Simulation summary

We ran r2SCAN on CrNb3Se6 (space group P1) and found that its mean Bader basin volume (Cr) is 11.1 Å³, its mean Bader basin volume (Nb) is 14.2 Å³ and its mean Bader basin volume (Se) is 26.1 Å³. We ran r2SCAN on CsNdTa2O7 (space group #123) and found that its electrons per atom (filled shells, Cs 5p) is 6.0, its band centre from the valence band top (filled shells, Cs 5p) is -6.31 eV, its electrons per atom (filled shells, Nd 5d) is 1.1, its band centre from the valence band top (filled shells, Nd 5d) is -2.95 eV, its electrons per atom (filled shells, Ta 5d) is 2.4 and its band centre from the valence band top (filled shells, Ta 5d) is -3.84 eV. When TiZnGaAl (space group #47) is calculated with r2SCAN, the states at the Fermi level is 0.28 per eV per atom. We ran r2SCAN on ScPt2Zn2 (space group P21/m) and found that its interband ε2 (0.5 eV) is 64, its interband ε2 (0.75 eV) is 46, its interband ε2 (1 eV) is 34, its interband ε2 (1.25 eV) is 26, its interband ε2 (1.5 eV) is 21 and its interband ε2 (2 eV) is 16. We ran r2SCAN on Ti6Fe5 (space group #71) and found that its volume is 13.5 Å³ per atom. We ran r2SCAN on Mg2AgAl (space group #63) and found that its states at the Fermi level is 0.27 per eV per atom. We ran r2SCAN on Hf4Zr3In (space group #71) and found that its states at the Fermi level per eV per atom of its element (Hf 5d) is 0.84, its states at the Fermi level per eV per atom of its element (Zr 4d) is 1.02, its states at the Fermi level per eV per atom of its element (In 5s) is 0.026 and its states at the Fermi level per eV per atom of its element (In 5p) is 0.33. We ran r2SCAN on Ti2Pd6Au (space group C2/m) and found that its nearest neighbours (Ti–Pd) is 2.68 Å, its nearest neighbours (Pd–Au) is 2.75 Å and its nearest neighbours (Pd–Pd) is 2.77 Å. We ran r2SCAN on BiF4 (space group #141) and found that its nearest neighbours (Bi–F) is 2.18 Å. We ran r2SCAN on SrSc2Ga4 (space group Immm) and found that its resistivity times mean free path along worst axis is 49.0 ×10⁻¹⁶ Ω m². When Tl4CdBr6 (space group #128) is calculated with r2SCAN+rVV10, the volume is 31.0 Å³ per atom. We ran r2SCAN on NbPt3Zn2 (space group #123) and found that its electrons per atom (filled shells, Nb 4d) is 4.2, its band centre from the Fermi level (filled shells, Nb 4d) is -2.78 eV, its electrons per atom (filled shells, Pt 5d) is 9.1, its band centre from the Fermi level (filled shells, Pt 5d) is -3.83 eV, its electrons per atom (filled shells, Zn 3d) is 10 and its band centre from the Fermi level (filled shells, Zn 3d) is -7.58 eV.